Simulation summary

According to GGA-PBEsol, the (311) Cu3Au-type VIr₃ surface (4.6 Å film) (remark: doubtful: this method may have relaxed the cell to another structure than the given one) has a work function of 4.98 eV. According to PBEsol+SOC, a (10-11) slab of Co₂PtNi₂ (about 9 Å thick (on the ordered crystal's own axes), with Mn for the outermost Co) has a work function of 4.64 eV.